First-principles data

## MoSi2 [I4/mmm], Mo vacancy
r2SCAN + transition-state theory with r2SCAN vibrations results
remark: this method missed its lab check on diffusion in compounds; a lower path may exist; uses lower magnetic states in which it wasn't relaxed
log10 D_defect (cm²/s) at 300 °C, in-plane (⊥ c): -50.7

## Al3Hf [I4/mmm], interstitial Hf, D022 structure
RPBE + transition-state theory with r2SCAN vibrations results
remark: the same calculation in r2SCAN missed its lab check on diffusion in compounds; its lowest form is Hf on Al's site plus Al interstitial; a lower path may exist
log10(D_defect,c / cm² s⁻¹) at 300 °C: -22.7